Calculated properties

B on C's site with added H near the SiO2/4H-SiC(11-20) interface, 2.2 Å from interface 1, 4H-SiC side | r2SCAN meta-GGA (remark: one site in one model; not checked against measurements) | binding energy (positive if bound) relative to interstitial H 6.8 Å into the 4H-SiC, Fermi level at mid-gap of 4H-SiC 2.57 eV | hydrogen binding energy (> 0 if bound) relative to the interstitial 6.8 Å within 4H-SiC, EF at the CBM of 4H-SiC 0.16 eV